DFT results

Q: What does HSE06 give for the tantalum-aluminum pair (Ta$_{\mathrm{Zr}}$–Al$_{\mathrm{Zr}}$) in monoclinic ZrO$_2$ (charge -1, spin 1/2, about C1 symmetry, nucleus: Zr with 7 O at 2.06 to 2.34 Å, 3.24 Å from the atom with the most spin) (remark: not checked against measurements)?
A: The quadrupole coupling eQVzz/h of ⁹¹Zr is 24.1 MHz and the field-gradient asymmetry η is 0.57.